First-principles data

[PBEsol ΔSCF on r²SCAN+rVV10 geometries] (101) surface of α-cristobalite SiO2 with a single-silanol density of 4.9 nm⁻², C atom (in C4H9O2Sb; bonded to 2 H, O and C) of the adsorbed product of the step O-Sb(OEt)2* + H → O-Sb(OEt)(OCHMe)* + H2 (earlier: Sb(OEt)3 binds at O-H and loses OEt as EtOH), coverage 0.61 per nm² (remark: its lab check passed, but had no case like this; the product may have lower forms; less sure, as electrons probably drifted into a level that the hole pulls down): core-level C 1s binding energy (from the vacuum level of the adsorbate-free surface, calibrated to one measured line) = 292.08 eV
[r²SCAN ΔSCF on r²SCAN+rVV10 geometries] bare cubic TaN(100), distorted, C atom (bonded to 3 H and C; one of 3 alike) of intact adsorbed GaEt3, coverage 0.65 per nm² (remark: its lab check passed, but had no case like this; the thin slab distorts; the surface is metastable, as it has a lower form; the slab is probably too thin, so it may be 0.4 eV off): core-level C 1s binding energy (from the Fermi level, calibrated to one measured line) = 285.50 eV
[r²SCAN ΔSCF on r²SCAN+rVV10 geometries] 1 ML H(fcc)/Ru(0001), C atom (in a molecule with no bond to the surface; bonded to 2 H, N and C; one of 2 alike) of intact adsorbed trimethyl(pyrrolidino)silane, coverage 0.99 per nm² (remark: its lab check passed, but had no case like this; the hole is probably overscreened in this small cell): core-level C 1s binding energy (from the Fermi level, calibrated to one measured line) = 284.98 eV
[PBEsol ΔSCF on r²SCAN+rVV10 geometries] amorphous HfO2 with 6.7 F per nm², C atom (bonded to 3 H and Si; one of 6 alike) of intact adsorbed SiMe3(NHSiMe3), coverage 0.84 per nm² (remark: its lab check passed, but had no case like this; one small patch, and a learned potential made the glass; the surface is metastable, as it has a lower form): core-level C 1s binding energy (from the vacuum level of the adsorbate-free surface, calibrated to one measured line) = 289.84 eV